Calculated properties

Within harmonic transition-state theory on rev-vdW-DF2, the reaction HCHO* → CH2* + O* on Mo(110) precovered with 6.2 Br per nm² (1.12 nm² cell) (remark: this method missed its lab check on clean surfaces' barriers) is found to have a log10 of the forward rate constant in s⁻¹ (200 °C) of 10.2, a log10 of the forward rate constant in s⁻¹ (300 °C) of 10.8, a log10 of the forward rate constant in s⁻¹ (400 °C) of 11.2 and a log10 of the backward rate constant in s⁻¹ (300 °C, per site at unit coverages) of -5.9.

Within harmonic transition-state theory on RPBE//rev-vdW-DF2, the reaction AlCpCl* → AlCl* + (Cp)* on Al-terminated NiAl(100) (remark: an adsorbate's ring lies on the surface, and has nearly left its metal) is found to have a log10 of the forward rate constant in s⁻¹ (200 °C) of 3.0, a log10 of the forward rate constant in s⁻¹ (300 °C) of 4.9 and a log10 of the forward rate constant in s⁻¹ (400 °C) of 6.3.

the reaction Ru(C2H5)Cp(CO)2* → Ru(C2H5)Cp(CO)* + CO* on Ru(0001) precovered with 7.5 NH per nm² (lateral cell area: 1.59 nm²) was studied in harmonic transition-state theory on optB88-vdW//rev-vdW-DF2 (remark: the same calculation in rev-vdW-DF2 missed its lab check on clean surfaces' barriers; the layer has a lower arrangement that the search missed; may be too fast, as any rise to the separated fragments isn't counted), where its log10 of the forward rate constant in s⁻¹ (200 °C) equals 10.9, its log10 of the forward rate constant in s⁻¹ (300 °C) equals 11.2, its log10 of the forward rate constant in s⁻¹ (400 °C) equals 11.5 and its log10 of the reaction probability per collision from the gas (300 °C, if the layer doesn't block it) equals 0.0.

Within harmonic transition-state theory on rev-vdW-DF2, the reaction Rh(acac)(CO)2* → Rh(CO)2* + acac* on Rh(111) precovered with 3.8 CO per nm² (1.57 nm² cell, acac: acetylacetonate) (remark: this method missed its lab check on clean surfaces' barriers; may be too fast, as any rise to the separated fragments isn't counted) is found to have a log10 of the forward rate constant in s⁻¹ (200 °C) of 2.3, a log10 of the forward rate constant in s⁻¹ (300 °C) of 4.1, a log10 of the forward rate constant in s⁻¹ (400 °C) of 5.4 and a log10 of the reaction probability per collision from the gas (300 °C, if the layer doesn't block it) of 0.0.

the surface step CH2CHCCCHCHC* + O* → CHCHCCCHCHC* + OH* on the (100) face of iridium was studied in harmonic transition-state theory on rev-vdW-DF2 (remark: this method missed its lab check on barriers), where its log10 of the forward rate constant in s⁻¹ (200 °C, per site at unit coverages) equals 2.5, its log10 of the forward rate constant in s⁻¹ (300 °C, per site at unit coverages) equals 4.3, its log10 of the forward rate constant in s⁻¹ (400 °C, per site at unit coverages) equals 5.6 and its log10 of the backward rate constant in s⁻¹ (300 °C, per site at unit coverages) equals 1.5.

Within harmonic transition-state theory on optB88-vdW//rev-vdW-DF2, the reaction CH3NH2* → CH2NH2* + H* on Al-terminated D023-ZrAl3(110) (remark: the same calculation in rev-vdW-DF2 missed its lab check on barriers) is found to have a log10 of the forward rate constant in s⁻¹ (200 °C) of -2.6, a log10 of the forward rate constant in s⁻¹ (300 °C) of 0.1, a log10 of the forward rate constant in s⁻¹ (400 °C) of 2.0, a log10 of the backward rate constant in s⁻¹ (300 °C, per site at unit coverages) of -1.4 and a log10 of the reaction probability per collision from the gas (300 °C) of -7.1.

the elementary reaction TiBr4(ads) + SiH3(ads) → TiBr3(ads) + SiH3Br(ads) on the Si/Ti-terminated (131) surface of C54-TiSi2 in the a < b < c setting was studied in harmonic transition-state theory on rev-vdW-DF2 (remark: this method missed its lab check on barriers; a lower path, on which other bonds change too, may exist), where its log10 of the forward rate constant in s⁻¹ (200 °C, per site at unit coverages) equals 1.4, its log10 of the forward rate constant in s⁻¹ (300 °C, per site at unit coverages) equals 3.4, its log10 of the forward rate constant in s⁻¹ (400 °C, per site at unit coverages) equals 4.8 and its log10 of the backward rate constant in s⁻¹ (300 °C, per site at unit coverages) equals 5.2.

Within harmonic transition-state theory on optB88-vdW//rev-vdW-DF2, Br loss from MoBr4* to give MoBr3* and Br* on the Si-terminated (112) facet of tetragonal-phase MoSi2 already covered by 6.5 Br adatoms per nm² (lateral cell area: 1.24 nm²) (remark: the same calculation in rev-vdW-DF2 missed its lab check on clean surfaces' barriers; the surface itself rearranges; the layer has a lower arrangement that the search missed; the saddle has no imaginary mode on a rigid slab; the layer rearranges into a higher form than its reference, and a lower one may exist; getting through the layer probably has a higher barrier; may be too fast, as any rise to the separated fragments isn't counted) is found to have a log10 of the forward rate constant in s⁻¹ (200 °C) of -8.6, a log10 of the forward rate constant in s⁻¹ (300 °C) of -5.3 and a log10 of the forward rate constant in s⁻¹ (400 °C) of -3.0.

Within harmonic transition-state theory on optB88-vdW//rev-vdW-DF2, SiCl2CH3* → CH3* + SiCl2* on the Ni/Si-terminated NiSi(010) surface (b < a < c) (remark: the same calculation in rev-vdW-DF2 missed its lab check on barriers) is found to have a log10 of the forward rate constant in s⁻¹ (200 °C) of 1.1, a log10 of the forward rate constant in s⁻¹ (300 °C) of 3.1, a log10 of the forward rate constant in s⁻¹ (400 °C) of 4.5 and a log10 of the backward rate constant in s⁻¹ (300 °C, per site at unit coverages) of -0.5.

Within harmonic transition-state theory on r2SCAN+rVV10//rev-vdW-DF2, the reaction Al(N(CH3)2)Cl* → Al(N(CH3)2)* + Cl* on Al/Cu-terminated θ-CuAl2(101) (remark: the same calculation in rev-vdW-DF2 missed its lab check on barriers) is found to have a log10 of the forward rate constant in s⁻¹ (200 °C) of 3.8, a log10 of the forward rate constant in s⁻¹ (300 °C) of 5.4, a log10 of the forward rate constant in s⁻¹ (400 °C) of 6.5 and a log10 of the backward rate constant in s⁻¹ (300 °C, per site at unit coverages) of 6.3.

the surface reaction Hf(NH3)Cl3_ads → Hf(NH3)Cl2_ads + Cl_ads on HfN(100), Hf/N termination was studied in harmonic transition-state theory on RPBE//rev-vdW-DF2, where its log10 of the forward rate constant in s⁻¹ (200 °C) equals 8.2, its log10 of the forward rate constant in s⁻¹ (300 °C) equals 8.9, its log10 of the forward rate constant in s⁻¹ (400 °C) equals 9.4 and its log10 of the backward rate constant in s⁻¹ (300 °C, per site at unit coverages) equals 6.8.

SiIOH(a) → SiOH(a) + I(a) on the Si-terminated (110) face of Mo5Si3 was studied in harmonic transition-state theory on RPBE//rev-vdW-DF2, where its log10 of the forward rate constant in s⁻¹ (200 °C) equals 8.6, its log10 of the forward rate constant in s⁻¹ (300 °C) equals 9.3, its log10 of the forward rate constant in s⁻¹ (400 °C) equals 9.8 and its log10 of the backward rate constant in s⁻¹ (300 °C, per site at unit coverages) equals 4.9.